First-principles data

Hf5Co2Te2 (Cmcm); r²SCAN; average volume per atom: 20.3 A^3/atom
Cr1 Ge1 Hf1 (P$\bar{6}$2m); r²SCAN; average energy of a set of vacancies: 2.04 eV
Bi1 N1 Pr2 (P4/nmm); r²SCAN (remark: 4f levels left out); calculated E$_{gap}$: 0.00 eV
Ir1 O6 Sr3 (P2$_1$/c); HSE06; calculated minimum direct band gap: 2.08 eV
Ge1 Mg1 P2 (P$\bar{4}$m2), no spin; r²SCAN; crystallographic density D$_x$: 3.01 g/cc; cohesive energy of the solid: 3.43 eV atom⁻¹; vs measured: Ge1 Mg1 P2 (sphalerite, F-43m): density 2.92 g/cm³ (298 K, X-ray)
FeTi4S8 (C2/m); r²SCAN; elastic shear modulus: 44 GPa; Young's modulus E: 106 GPa
Ti3SnN2 (P63/mmc); GGA-PBEsol; elastic shear modulus: 100 GPa; Young's modulus E: 255 GPa
B1 Na1 O4 Zn2 (P2$_1$/c); r²SCAN; average volume per atom: 11.8 A^3/atom
N3 Ti4 (R$\bar{3}$m); r²SCAN; crystallographic density D$_x$: 5.17 g/cc; energy relative to competing phases: 56 meV/atom; cohesive energy of the solid: 6.44 eV atom⁻¹; density of states at the Fermi level: 0.33 per eV per atom
Mn1 Pt5 Sn1 (P4/mmm), neutral point defect V$_{\mathrm{Mn}}$; r²SCAN; change in total cell magnetization due to one vacancy: -4.67 Bohr magnetons
Pt1 Ta1 (P4/mmm); r²SCAN; average volume per atom: 16.1 A^3/atom
FeCo6Ga3 (P21/m), (010) surface; r²SCAN; surface energy per unit area: 1.92 J m⁻²